Compound; Symmetry; System; Theory; Remark; Average DOS within approximately ±0.2 eV of the Fermi level [states/eV per atom]; Energy relative to the unstrained structure [meV per atom]; Mean biaxial stress (tension positive) [GPa]
Hf3VCN3; I4mm; (001) in-plane biaxial strain of +0.5%; DFT (PBE); doubtful; 0.455; 1.061; 2.973